Calculated properties

formula; symmetry; method; result
IrLa₄O₇ (100); C2/m; r2SCAN; surface formation energy 1.0 J/m²
Ta₅N₆ (0001); P6₃/mcm; r2SCAN; surface formation energy 2.4 J/m²
SrCa16Cu31O63F; P1; r2SCAN+U; theoretical density 4.97 g/cm³
SiB₄O₈; I4̄; HSE06; average volume per atom 18 Å3/atom